According to LDA, wurtzite AlN with substitutional Ca on 6.25% of cations, charge-compensated by N vacancies on 2.08% of the N sublattice (stress-free, one quasi-random Al45Ca3N47 cell) (remark: the same calculation in r2SCAN+rVV10 missed its lab check) has an electromechanical coupling factor kt² of 15.6 %.